DFT results

crystal, space group, theory, result
KBa2SrCrTiRu2O12, "Cmme, #67", r²SCAN, bulk modulus 174 GPa
rhodium tungsten oxide (Rh2WO6), "P42/mnm, #136", B3LYP, volume 11 Å³/atom
copper indium telluride (Cu5InTe4), "P4/mmm, #123", r2SCAN+rVV10, formation energy 0.0 eV/atom
niobium vanadium nitride (Nb3VN4), "P63/mmc, #194", r²SCAN, volume 10 Å³/atom
MoMn2B4, Immm, revTPSS, net magnetic moment 0.5 μB/atom
MgNiGe3As4, P63/mmc, r2SCAN+rVV10, theoretical band gap 0.0 eV
Sc2SiSe5, "P63/mmc, #194", r2SCAN+rVV10, density 4.28 g/cm³; energy above competing phases 156 meV/atom; cohesive energy 4.61 eV/atom
Ca2SnSiTe6, "P-1, #2", r²SCAN, volume 35 Å³/atom